First-principles data

- α-cristobalite SiO2(101) with a single-silanol density of 4.9 nm⁻², band of the O-H stretch of OH bonded to Si (one mode per cell) at the reacting site after the step Sn-O-H* + HfCl4 → Sn-O-HfCl3* + HCl (earlier: SnCl4 binds at O-H and loses Cl as HCl, then H2O replaces the grafted group's Cl with OH, releasing HCl (three times)), slab model with a cell area of 1.6 nm²: r2SCAN+rVV10 (remark: such values missed their lab check in r2SCAN+rVV10; the product may have lower forms) vibrational frequency in the harmonic approximation 3813 cm-1, band position with Morse anharmonic correction 3626 cm-1, harmonic wavenumber after deuteration (H → D) 2777 cm-1